Relaxed structures from a DFT study of P on Si's site next to a vacancy of C in SiC (P63mc)

They can include metastable forms and reference structures, such as a clean host or a free molecule. Learned potentials proposed many of the starting structures, and made any amorphous part.

A periodic cell (C79PSi79, charge -1), relaxed in HSE06:
159
Lattice="-6.1558 10.6622 0 7.6948 -2.6655 -10.0772 -12.3116 -5.3311 0" pbc="T T T"
Si -6.114 -5.361 -10.057
Si -7.686 -2.678 -10.074
Si 3.101 -0.017 -10.073
Si -7.698 2.681 -10.076
Si -4.621 2.669 -10.073
Si -1.537 2.656 -10.075
Si -3.069 5.327 -10.074
Si 0.012 5.313 -10.074
Si 4.68 -2.687 -10.047
Si -10.597 2.582 -10.012
C -3.101 -5.275 -8.166
C -7.698 -2.654 -8.187
C 1.573 -2.672 -8.188
C 4.722 -2.693 -8.163
C -4.621 -2.638 -8.186
C -1.527 -2.649 -8.191
C -9.287 -0.006 -8.22
C -6.183 0.019 -8.191
C -3.088 0.002 -8.188
C 0.011 -0.01 -8.191
C 3.116 -0.019 -8.184
C -1.559 2.639 -8.186
C 1.539 2.631 -8.193
C -7.796 2.692 -8.204
C -4.653 2.667 -8.184
C -6.171 5.34 -8.192
C -3.081 5.322 -8.185
C -0.028 5.259 -8.191
C -6.1 -5.317 -8.15
Si -9.648 1.866 -7.793
Si -3.078 -3.511 -7.553
Si 0.012 -3.549 -7.562
Si -4.637 -0.864 -7.556
Si -1.537 -0.879 -7.559
Si 1.56 -0.896 -7.56
Si -7.739 -0.85 -7.571
Si -6.244 1.8 -7.567
Si -3.104 1.773 -7.555
Si -0.005 1.764 -7.561
Si 3.087 1.767 -7.561
Si -7.722 4.442 -7.567
Si -4.632 4.445 -7.559
Si -1.55 4.414 -7.557
Si 1.525 4.417 -7.577
Si -3.023 7.099 -7.552
P -4.577 -6.212 -7.539
Si -6.152 -3.525 -7.546
Si 4.665 -0.918 -7.544
Si 0.154 7.015 -7.473
C -7.684 -6.224 -5.655
C -9.234 -3.553 -5.666
C -6.165 -3.527 -5.656
C -3.083 -3.531 -5.664
C -10.787 -0.888 -5.678
C -7.715 -0.864 -5.672
C -4.625 -0.872 -5.657
C -1.539 -0.882 -5.665
C 1.545 -0.891 -5.668
C -9.298 1.817 -5.733
C -6.184 1.79 -5.669
C -3.09 1.776 -5.658
C -0.003 1.773 -5.666
C -4.624 4.444 -5.663
C -1.546 4.427 -5.656
C -10.779 4.498 -5.669
C -7.708 4.459 -5.671
C -6.157 7.112 -5.668
C -3.076 7.102 -5.66
C -12.345 1.757 -5.59
Si -9.263 0.048 -5.087
Si -7.749 2.669 -5.082
Si 1.536 2.674 -5.052
Si -9.226 -5.332 -5.046
Si -6.164 -5.301 -5.034
Si -1.539 -2.659 -5.044
Si -7.709 -2.64 -5.044
Si -4.622 -2.648 -5.033
Si -6.173 0.016 -5.045
Si -3.077 0.005 -5.029
Si 0.005 -0.001 -5.042
Si -10.792 2.674 -5.047
Si -4.635 2.665 -5.042
Si -1.543 2.654 -5.03
Si -6.164 5.332 -5.045
Si -3.078 5.323 -5.038
Si -0.011 5.319 -5.021
Si -9.232 5.358 -5.036
Si -4.612 7.992 -5.046
Si -1.547 7.987 -5.019
C -9.225 -5.333 -3.164
C -10.772 -2.656 -3.168
C -7.699 -2.654 -3.152
C -9.24 0.016 -3.171
C -6.152 0.006 -3.15
C 0.017 -0.01 -3.158
C -7.706 2.669 -3.169
C -6.156 5.326 -3.156
C -7.697 7.991 -3.163
C -4.609 7.985 -3.162
C -4.616 -2.66 -3.145
C -12.312 -0.009 -3.133
C -3.059 -0.002 -3.133
C -1.53 2.647 -3.133
C -13.858 2.669 -3.133
C -10.781 2.684 -3.148
C -4.613 2.659 -3.147
C -12.312 5.34 -3.148
C -9.235 5.336 -3.149
C -3.072 5.318 -3.148
Si -10.757 -4.433 -2.543
Si -7.697 -4.435 -2.52
Si -12.307 -1.782 -2.512
Si -9.24 -1.762 -2.53
Si -6.157 -1.771 -2.519
Si -3.07 -1.781 -2.512
Si -13.85 0.887 -2.514
Si -10.774 0.898 -2.526
Si -7.698 0.895 -2.532
Si -4.603 0.882 -2.51
Si -1.501 0.867 -2.48
Si -6.159 3.545 -2.529
Si -3.067 3.54 -2.509
Si -15.395 3.556 -2.515
Si -12.318 3.561 -2.514
Si -9.236 3.555 -2.522
Si -10.772 6.223 -2.515
Si -7.691 6.216 -2.519
Si -4.612 6.208 -2.524
Si -6.152 8.868 -2.534
C -10.723 -4.412 -0.684
C -6.15 8.832 -0.674
C -12.301 -1.775 -0.617
C -9.232 -1.766 -0.623
C -6.149 -1.779 -0.624
C -1.452 0.846 -0.557
C -13.849 0.89 -0.62
C -10.768 0.894 -0.626
C -7.68 0.885 -0.63
C -4.576 0.871 -0.611
C -9.23 3.548 -0.625
C -6.142 3.535 -0.629
C -3.047 3.53 -0.607
C -15.401 3.558 -0.625
C -12.316 3.558 -0.62
C -13.841 6.224 -0.629
C -10.769 6.215 -0.62
C -7.69 6.2 -0.626
C -4.605 6.19 -0.637
C -9.22 8.872 -0.619
Si -10.768 -2.666 -0.006
Si -7.694 -2.664 -0.004
Si -12.309 0.007 0
Si -9.225 0.009 -0.003
Si -6.133 -0.004 0
Si -13.864 2.674 0
Si -10.775 2.669 -0.001
Si -7.686 2.659 -0.004
Si -6.147 5.313 -0.005
Si -4.626 7.972 -0.011

A periodic cell (C79PSi79, net moment 1 μB), relaxed in HSE06:
159
Lattice="-6.1558 10.6622 0 7.6948 -2.6655 -10.0772 -12.3116 -5.3311 0" pbc="T T T"
Si -1.527 -2.666 -10.075
Si 1.565 -2.695 -10.071
Si -6.156 0.007 -10.076
Si -3.073 0.01 -10.073
Si 0.004 0.002 -10.073
Si 3.078 -0.006 -10.076
Si -1.551 2.703 -10.07
Si 1.533 2.669 -10.075
Si 4.615 2.666 -10.075
Si -0.018 5.333 -10.075
Si 3.068 5.333 -10.074
C -6.155 -5.337 -8.19
C -3.071 -5.329 -8.193
C 1.606 -2.772 -8.183
C -7.702 -2.67 -8.189
C -4.611 -2.663 -8.19
C -1.519 -2.667 -8.188
C 4.634 -2.683 -8.192
C -9.241 0.002 -8.187
C -6.159 0.001 -8.19
C -3.071 0.015 -8.186
C 0.004 0.003 -8.185
C 3.078 -0.013 -8.19
C -10.757 2.675 -8.19
C -7.694 2.664 -8.191
C -4.623 2.668 -8.192
C 1.527 2.672 -8.188
C -1.598 2.776 -8.182
C -6.152 5.324 -8.193
C -0.01 5.355 -8.19
Si -4.61 -6.215 -7.561
Si -6.157 -3.556 -7.566
Si -3.067 -3.553 -7.564
Si 0.021 -3.574 -7.556
Si -7.701 -0.89 -7.561
Si -4.614 -0.881 -7.564
Si -1.535 -0.886 -7.56
Si 1.563 -0.931 -7.557
Si 4.614 -0.904 -7.561
Si -9.23 1.778 -7.557
Si -6.16 1.779 -7.558
Si -3.085 1.803 -7.556
Si -0.025 1.819 -7.556
Si 3.066 1.77 -7.56
Si -7.691 4.437 -7.558
Si 1.522 4.449 -7.557
Si 0.022 7.122 -7.559
Si -4.628 4.432 -7.509
Si -1.633 4.635 -7.494
Si -2.955 6.937 -7.495
C -7.697 -6.227 -5.667
C -9.242 -3.559 -5.668
C -6.158 -3.556 -5.675
C -3.073 -3.555 -5.674
C -10.777 -0.885 -5.661
C -7.698 -0.89 -5.667
C -4.617 -0.885 -5.674
C -1.539 -0.889 -5.668
C 1.539 -0.899 -5.666
C -12.306 1.781 -5.659
C -9.231 1.779 -5.661
C -6.157 1.778 -5.664
C -3.081 1.786 -5.662
C -0.008 1.783 -5.665
C -10.77 4.444 -5.666
C -7.694 4.441 -5.664
C -6.15 7.101 -5.663
C -4.631 4.434 -5.616
C -1.539 4.452 -5.614
C -3.07 7.104 -5.615
Si -6.159 -5.334 -5.052
Si -7.7 -2.67 -5.053
Si -4.616 -2.665 -5.065
Si -3.078 0.005 -5.05
Si -1.534 -2.668 -5.05
Si -12.31 0.007 -5.023
Si -9.235 0.001 -5.04
Si -6.157 0 -5.049
Si -0.001 0 -5.049
Si 3.076 -0.006 -5.045
Si -13.845 2.664 -5.025
Si -10.769 2.669 -5.036
Si -7.694 2.666 -5.036
Si -4.622 2.66 -5.023
Si -1.543 2.672 -5.032
Si 1.534 2.668 -5.042
Si -9.231 5.332 -5.048
Si -6.163 5.329 -5.023
Si -3.083 5.328 -4.996
Si -4.614 7.99 -5.033
C -9.236 -5.334 -3.154
C -10.773 -2.665 -3.152
C -7.699 -2.67 -3.166
C -4.617 -2.666 -3.186
C -6.154 0.001 -3.161
C -3.078 0.003 -3.163
C 0 0 -3.157
C -12.316 5.33 -3.165
C -9.231 5.333 -3.16
C -7.692 7.995 -3.163
C -12.306 0.005 -3.136
C -9.23 0.001 -3.148
C -13.845 2.667 -3.137
C -10.768 2.67 -3.145
C -7.694 2.666 -3.143
C -4.617 2.66 -3.136
C -1.54 2.664 -3.142
C -6.161 5.333 -3.136
C -3.082 5.329 -3.117
C -4.621 7.996 -3.142
Si -6.154 -1.783 -2.562
Si -3.081 -1.779 -2.559
Si -10.776 6.224 -2.561
Si -10.773 -4.443 -2.524
Si -7.697 -4.445 -2.53
Si -12.311 -1.776 -2.517
Si -9.231 -1.777 -2.525
Si -13.849 0.89 -2.507
Si -10.767 0.892 -2.512
Si -7.688 0.886 -2.517
Si -4.615 0.883 -2.52
Si -1.54 0.885 -2.523
Si -3.078 3.55 -2.506
Si -15.391 3.553 -2.517
Si -12.308 3.558 -2.517
Si -9.232 3.562 -2.515
Si -6.155 3.554 -2.512
Si -7.699 6.224 -2.519
Si -4.622 6.221 -2.505
Si -6.16 8.887 -2.522
C -6.122 -1.806 -0.674
C -10.781 6.264 -0.673
C -9.274 8.862 -0.671
C -10.772 -4.443 -0.629
C -12.307 -1.78 -0.622
C -9.217 -1.778 -0.627
C -13.847 0.892 -0.615
C -10.763 0.894 -0.618
C -7.676 0.877 -0.615
C -4.613 0.88 -0.624
C -1.544 0.874 -0.627
C -3.077 3.55 -0.615
C -15.395 3.554 -0.623
C -12.305 3.569 -0.622
C -9.234 3.576 -0.614
C -6.154 3.555 -0.619
C -13.853 6.218 -0.632
C -7.701 6.227 -0.623
C -4.622 6.221 -0.615
C -6.172 8.887 -0.626
Si -10.765 -2.667 -0.003
Si -7.68 -2.676 -0.004
Si -12.306 0.001 0.001
Si -3.085 -0.015 0
Si 0 0 -0.001
Si -1.539 2.658 0.001
Si -15.392 5.33 -0.003
Si -12.313 5.348 -0.002
P -10.781 7.992 -0.007

A periodic cell (C79PSi79, charge +1), relaxed in HSE06:
159
Lattice="-6.1558 10.6622 0 7.6948 -2.6655 -10.0772 -12.3116 -5.3311 0" pbc="T T T"
Si 0.005 -5.332 -10.072
Si 1.551 -2.674 -10.073
Si 4.605 -2.684 -10.075
Si -6.15 0.022 -10.076
Si -3.077 0.002 -10.071
Si -0.002 0.013 -10.072
Si 1.517 2.66 -10.072
Si -0.004 5.327 -10.068
Si -4.587 2.682 -9.989
Si -1.563 2.674 -9.987
Si -3.081 5.305 -9.987
C -6.158 -5.335 -8.201
C -3.074 -5.333 -8.199
C -7.698 -2.662 -8.198
C -4.617 -2.664 -8.199
C -1.536 -2.665 -8.194
C 1.541 -2.671 -8.187
C 4.615 -2.676 -8.191
C -9.233 0 -8.19
C -6.152 0.007 -8.191
C -3.076 0.004 -8.186
C -0.004 0.002 -8.187
C 3.074 -0.001 -8.194
C -10.77 2.661 -8.196
C -7.686 2.665 -8.192
C 1.531 2.667 -8.187
C -6.15 5.329 -8.186
C -0.003 5.327 -8.182
C -4.615 2.666 -8.135
C -1.541 2.664 -8.135
C -3.078 5.329 -8.135
Si -4.616 -6.223 -7.578
Si -6.159 -3.554 -7.579
Si -3.076 -3.554 -7.576
Si -0.001 -3.555 -7.555
Si -7.694 -0.888 -7.562
Si -4.617 -0.887 -7.564
Si -1.54 -0.891 -7.555
Si 1.539 -0.889 -7.558
Si 4.614 -0.892 -7.571
Si -9.232 1.777 -7.561
Si 3.078 1.777 -7.563
Si -7.692 4.441 -7.564
Si 1.541 4.443 -7.553
Si 0.003 7.107 -7.557
Si -6.164 1.771 -7.538
Si -3.079 1.766 -7.517
Si 0.009 1.77 -7.537
Si -4.625 4.446 -7.517
Si -1.531 4.446 -7.517
Si -3.077 7.118 -7.538
C -7.699 -6.223 -5.682
C -9.233 -3.554 -5.668
C -6.159 -3.553 -5.691
C -3.074 -3.553 -5.687
C -10.772 -0.889 -5.66
C -7.694 -0.889 -5.667
C -4.617 -0.884 -5.675
C -1.538 -0.889 -5.661
C 1.54 -0.889 -5.663
C -12.311 1.776 -5.663
C -9.233 1.777 -5.666
C -10.772 4.438 -5.689
C -7.69 4.439 -5.675
C -6.155 7.108 -5.661
C -6.16 1.774 -5.647
C -3.079 1.772 -5.637
C 0.003 1.774 -5.649
C -4.62 4.444 -5.636
C -1.538 4.442 -5.638
C -3.076 7.112 -5.649
Si -6.155 -5.332 -5.092
Si -7.693 -2.667 -5.052
Si -4.618 -2.668 -5.089
Si -9.235 5.33 -5.088
Si -10.769 -2.666 -5.036
Si -1.54 -2.668 -5.047
Si -12.307 0.002 -5.031
Si -9.232 0 -5.042
Si -6.156 -0.007 -5.039
Si -3.08 -0.01 -5.033
Si 0.002 -0.004 -5.034
Si 3.083 0 -5.047
Si -13.845 2.671 -5.04
Si -10.772 2.667 -5.05
Si -7.7 2.667 -5.038
Si -4.621 2.662 -5.023
Si -1.537 2.661 -5.023
Si -6.164 5.333 -5.033
Si -3.078 5.335 -5.023
Si -4.618 7.999 -5.035
C -9.214 -5.33 -3.153
C -7.689 -2.668 -3.158
C -4.618 -2.699 -3.211
C -9.232 0 -3.152
C -10.772 2.67 -3.156
C -12.283 5.346 -3.214
C -9.263 5.345 -3.21
C -7.7 7.992 -3.153
C -10.768 -2.666 -3.149
C -12.31 0.002 -3.145
C -6.151 -0.014 -3.145
C -3.085 -0.021 -3.143
C 0.005 -0.005 -3.146
C -13.839 2.681 -3.148
C -7.705 2.675 -3.145
C -4.621 2.663 -3.138
C -1.541 2.659 -3.14
C -6.177 5.333 -3.142
C -3.081 5.337 -3.138
C -4.617 7.998 -3.147
P -10.775 6.218 -2.585
Si -10.762 -4.444 -2.522
Si -7.67 -4.439 -2.532
Si -12.31 -1.78 -2.518
Si -9.229 -1.778 -2.523
Si -6.148 -1.799 -2.529
Si -3.088 -1.803 -2.527
Si -13.847 0.898 -2.518
Si -10.771 0.891 -2.521
Si -7.696 0.887 -2.521
Si -4.617 0.882 -2.516
Si -1.539 0.876 -2.518
Si -15.385 3.557 -2.522
Si -12.295 3.573 -2.53
Si -9.249 3.57 -2.528
Si -6.162 3.555 -2.516
Si -3.079 3.555 -2.515
Si -7.722 6.222 -2.526
Si -4.628 6.223 -2.517
Si -6.158 8.882 -2.519
C -10.752 -4.446 -0.628
C -12.311 -1.781 -0.627
C -9.223 -1.779 -0.627
C -6.131 -1.827 -0.627
C -13.846 0.907 -0.625
C -10.77 0.895 -0.626
C -7.692 0.889 -0.625
C -4.616 0.882 -0.623
C -1.543 0.867 -0.625
C -15.385 3.557 -0.627
C -12.274 3.605 -0.627
C -9.266 3.598 -0.626
C -6.164 3.556 -0.623
C -3.079 3.557 -0.624
C -13.786 6.225 -0.629
C -7.76 6.223 -0.624
C -4.639 6.221 -0.624
C -9.261 8.825 -0.625
C -6.163 8.878 -0.624
Si -10.767 -2.667 -0.007
Si -12.312 0.001 -0.007
Si -9.232 0 -0.002
Si -4.618 2.667 -0.001
Si -1.543 2.658 -0.008
Si -15.367 5.325 0.001
Si -3.085 5.338 -0.005
Si -4.619 7.997 0
Si -6.148 10.655 -0.004

A periodic cell (C79PSi79, charge +2, net moment 1 μB), relaxed in HSE06:
159
Lattice="-6.1558 10.6622 0 7.6948 -2.6655 -10.0772 -12.3116 -5.3311 0" pbc="T T T"
Si 0.002 -5.315 -10.061
Si 1.541 -2.659 -10.075
Si -6.171 -0.006 -10.062
Si -3.063 -0.007 -10.06
Si 0.006 -0.002 -10.073
Si -7.708 2.656 -10.062
Si -1.527 2.655 -10.059
Si -3.081 5.347 -10.06
Si -0.002 5.329 -10.075
Si 3.071 5.327 -10.074
Si -4.617 2.666 -10.047
C -6.155 -5.331 -8.217
C -3.077 -5.33 -8.194
C -7.696 -2.664 -8.194
C -4.615 -2.666 -8.194
C -1.538 -2.666 -8.189
C 1.54 -2.664 -8.187
C 4.619 -2.667 -8.195
C -9.234 0 -8.185
C -6.157 0 -8.181
C -3.078 -0.002 -8.18
C 0.002 -0.001 -8.186
C 3.079 0.002 -8.195
C -10.773 2.664 -8.194
C -7.696 2.665 -8.181
C -4.618 2.666 -8.175
C -1.54 2.664 -8.181
C 1.538 2.666 -8.189
C -6.157 5.332 -8.18
C -3.079 5.333 -8.18
C -0.002 5.33 -8.188
Si -4.62 -6.218 -7.606
Si -6.156 -3.558 -7.607
Si -3.075 -3.553 -7.566
Si 0.001 -3.55 -7.555
Si -7.697 -0.89 -7.559
Si -4.618 -0.891 -7.557
Si -1.534 -0.89 -7.555
Si 1.542 -0.888 -7.561
Si 4.621 -0.886 -7.608
Si -9.236 1.776 -7.558
Si 0.002 1.775 -7.555
Si 3.076 1.778 -7.568
Si -7.698 4.443 -7.557
Si -1.539 4.442 -7.554
Si 1.537 4.441 -7.559
Si -3.078 7.113 -7.558
Si 0 7.105 -7.567
Si -6.158 1.776 -7.548
Si -3.077 1.775 -7.548
Si -4.618 4.446 -7.548
C -7.649 -6.194 -5.685
C -9.233 -3.553 -5.668
C -6.156 -3.605 -5.684
C -3.077 -3.554 -5.666
C -10.773 -0.888 -5.664
C -7.69 -0.9 -5.66
C -4.625 -0.906 -5.661
C -1.533 -0.89 -5.661
C 1.559 -0.887 -5.663
C -12.312 1.777 -5.668
C -9.242 1.787 -5.66
C -6.16 1.776 -5.657
C -3.082 1.771 -5.658
C 0.001 1.776 -5.662
C -7.714 4.444 -5.66
C -4.621 4.448 -5.657
C -1.542 4.442 -5.661
C -10.816 4.467 -5.684
C -6.153 7.111 -5.661
C -3.067 7.125 -5.661
P -6.156 -5.331 -5.132
Si -9.226 -5.317 -5.049
Si -7.705 -2.676 -5.048
Si -4.608 -2.678 -5.046
Si -1.533 -2.663 -5.041
Si -9.237 -0.002 -5.042
Si -6.156 -0.002 -5.036
Si -3.077 -0.008 -5.04
Si 0.008 0.001 -5.042
Si -13.835 2.665 -5.048
Si -10.787 2.661 -5.047
Si -7.698 2.666 -5.035
Si -4.618 2.667 -5.036
Si -1.541 2.662 -5.04
Si 1.535 2.667 -5.044
Si -9.24 5.345 -5.046
Si -6.162 5.335 -5.038
Si -3.077 5.337 -5.041
Si -0.002 5.326 -5.044
Si -4.613 7.999 -5.038
C -9.196 -5.34 -3.156
C -10.766 -2.667 -3.154
C -7.67 -2.689 -3.155
C -4.644 -2.694 -3.155
C -12.311 0.005 -3.154
C -9.23 0.002 -3.153
C -3.082 -0.011 -3.153
C 0.012 -0.004 -3.153
C -13.84 2.703 -3.156
C -10.781 2.698 -3.155
C -4.618 2.668 -3.15
C -1.539 2.663 -3.153
C -9.272 5.321 -3.154
C -6.168 5.331 -3.15
C -3.078 5.343 -3.153
C -7.699 7.993 -3.151
C -6.156 -0.003 -3.149
C -7.699 2.667 -3.148
C -4.614 7.999 -3.15
Si -10.772 -4.437 -2.516
Si -12.312 -1.779 -2.524
Si -9.241 -1.777 -2.515
Si -6.155 -1.768 -2.507
Si -3.072 -1.782 -2.514
Si -13.847 0.886 -2.516
Si -10.777 0.882 -2.514
Si -7.691 0.891 -2.515
Si -4.615 0.891 -2.519
Si -1.536 0.884 -2.525
Si -9.227 3.549 -2.506
Si -15.397 3.55 -2.508
Si -6.156 3.554 -2.517
Si -3.077 3.557 -2.524
Si -7.696 6.225 -2.511
Si -4.623 6.222 -2.518
Si -6.155 8.883 -2.518
Si -7.751 -4.408 -2.448
Si -12.311 3.488 -2.447
Si -10.718 6.251 -2.446
C -10.769 -4.445 -0.627
C -12.307 -1.775 -0.633
C -9.229 -1.778 -0.626
C -6.156 -1.776 -0.62
C -13.85 0.893 -0.627
C -10.771 0.892 -0.626
C -7.693 0.889 -0.623
C -4.616 0.889 -0.626
C -1.538 0.885 -0.633
C -15.391 3.553 -0.62
C -12.312 3.555 -0.599
C -9.233 3.553 -0.619
C -6.157 3.555 -0.625
C -3.078 3.557 -0.633
C -13.85 6.219 -0.599
C -10.775 6.219 -0.598
C -7.701 6.217 -0.623
C -4.62 6.22 -0.625
C -9.238 8.881 -0.625
C -6.158 8.882 -0.625
Si -10.771 -2.664 -0.007
Si -12.31 0 -0.007
Si -9.229 0.002 0
Si -3.078 0.001 -0.01
Si -0.002 -0.004 -0.009
Si -4.617 2.668 -0.01
Si -1.539 2.666 -0.028
Si -6.156 5.329 -0.001
Si -3.082 5.331 -0.01

A periodic cell (C79PSi79, charge +3), relaxed in HSE06:
159
Lattice="-6.1558 10.6622 0 7.6948 -2.6655 -10.0772 -12.3116 -5.3311 0" pbc="T T T"
Si 0.003 -5.305 -10.056
Si -1.532 -2.662 -10.071
Si 1.542 -2.655 -10.073
Si -6.177 -0.011 -10.06
Si -3.054 -0.011 -10.057
Si 0.011 -0.003 -10.072
Si -7.714 2.653 -10.06
Si 1.542 2.663 -10.076
Si 0.003 5.331 -10.071
Si 3.07 5.326 -10.073
C -6.155 -5.331 -8.18
C -3.073 -5.329 -8.189
C -7.698 -2.662 -8.19
C -4.613 -2.663 -8.189
C -1.538 -2.665 -8.187
C 1.539 -2.666 -8.187
C 4.617 -2.671 -8.19
C -9.233 0 -8.187
C -6.152 0.001 -8.183
C -3.079 -0.001 -8.182
C 0 0 -8.188
C 3.074 0.002 -8.19
C -10.77 2.661 -8.189
C -7.692 2.668 -8.183
C -4.613 2.667 -8.205
C -1.546 2.668 -8.199
C 1.537 2.667 -8.19
C -6.156 5.331 -8.182
C -3.078 5.323 -8.199
C 0 5.33 -8.188
Si -4.6 -6.23 -7.599
Si -3.072 -3.551 -7.563
Si -6.156 -3.535 -7.599
Si 0.002 -3.55 -7.553
Si -7.698 -0.885 -7.558
Si -4.615 -0.889 -7.552
Si -1.534 -0.889 -7.554
Si 1.536 -0.889 -7.558
Si 4.6 -0.898 -7.599
Si -9.232 1.772 -7.558
Si -6.154 1.778 -7.556
Si -3.076 1.777 -7.557
Si -0.001 1.777 -7.561
Si 3.072 1.779 -7.565
Si -7.694 4.444 -7.552
Si -4.616 4.443 -7.557
Si -1.538 4.442 -7.56
Si 1.538 4.441 -7.558
Si -3.082 7.105 -7.563
Si 0 7.102 -7.565
C -7.705 -6.226 -5.657
C -9.236 -3.552 -5.666
C -3.075 -3.553 -5.664
C -6.157 -3.541 -5.661
C -10.772 -0.888 -5.663
C -7.693 -0.889 -5.662
C -4.617 -0.898 -5.651
C -1.537 -0.889 -5.662
C 1.543 -0.888 -5.661
C -12.311 1.773 -5.666
C -9.233 1.779 -5.662
C -6.155 1.777 -5.663
C -3.082 1.775 -5.666
C -0.003 1.778 -5.666
C -10.761 4.434 -5.661
C -7.703 4.447 -5.651
C -4.62 4.441 -5.665
C -1.542 4.44 -5.666
C -6.153 7.109 -5.661
C -3.075 7.108 -5.665
Si -6.152 -5.329 -5.379
Si -7.714 -2.658 -5.057
Si 3.065 0.013 -5.055
Si -10.776 2.644 -5.057
Si -1.535 7.977 -5.056
Si -4.6 -2.669 -5.049
Si -1.529 -2.661 -5.042
Si -9.236 -0.001 -5.047
Si -6.155 0.001 -5.039
Si -3.074 0 -5.04
Si 0 0.003 -5.045
Si -7.693 2.666 -5.039
Si -4.616 2.666 -5.038
Si -1.543 2.663 -5.042
Si 1.53 2.669 -5.046
Si -9.228 5.347 -5.049
Si -6.154 5.334 -5.039
Si -3.079 5.327 -5.045
Si -0.003 5.321 -5.046
Si -4.614 7.997 -5.041
C -9.212 -5.341 -3.16
C -10.771 -2.665 -3.152
C -7.682 -2.664 -3.161
C -12.312 -0.001 -3.151
C -9.227 0.004 -3.155
C -6.15 -0.008 -3.15
C -3.083 -0.013 -3.151
C 0.005 -0.003 -3.153
C -13.849 2.687 -3.161
C -10.766 2.675 -3.161
C -7.699 2.674 -3.15
C -4.619 2.666 -3.15
C -1.543 2.661 -3.152
C -6.169 5.331 -3.151
C -3.084 5.335 -3.154
C -7.693 7.996 -3.152
C -4.622 -2.726 -3.132
C -9.289 5.356 -3.132
C -4.611 7.999 -3.15
Si -10.795 -4.431 -2.511
Si -12.32 -1.783 -2.519
Si -9.256 -1.76 -2.51
Si -6.157 -1.768 -2.501
Si -3.054 -1.778 -2.506
Si -13.855 0.861 -2.511
Si -10.77 0.859 -2.51
Si -7.689 0.892 -2.513
Si -4.614 0.891 -2.517
Si -1.54 0.886 -2.519
Si -15.399 3.548 -2.502
Si -9.227 3.548 -2.5
Si -6.154 3.556 -2.516
Si -3.08 3.551 -2.519
P -10.766 6.223 -2.507
Si -7.684 6.239 -2.505
Si -4.623 6.221 -2.516
Si -6.15 8.886 -2.516
Si -7.871 -4.326 -2.436
Si -12.3 3.34 -2.436
C -10.769 6.222 -0.682
C -10.77 -4.443 -0.624
C -12.31 -1.777 -0.623
C -9.231 -1.776 -0.624
C -6.156 -1.774 -0.621
C -13.85 0.89 -0.624
C -10.77 0.889 -0.624
C -7.693 0.889 -0.623
C -4.615 0.889 -0.624
C -1.538 0.887 -0.624
C -15.39 3.554 -0.618
C -12.308 3.551 -0.621
C -9.232 3.552 -0.621
C -6.156 3.555 -0.624
C -3.077 3.555 -0.624
C -13.85 6.224 -0.621
C -7.695 6.221 -0.624
C -4.618 6.22 -0.624
C -9.231 8.883 -0.624
C -6.156 8.883 -0.624
Si -10.772 -2.664 -0.001
Si -12.31 -0.002 -0.001
Si -3.078 0.003 -0.005
Si -0.003 -0.005 -0.005
Si -4.618 2.667 -0.007
Si -1.54 2.665 -0.012
Si -12.312 5.33 -0.001
Si -9.212 5.321 0
Si -3.084 5.329 -0.005
Si -10.77 8.02 -0.001
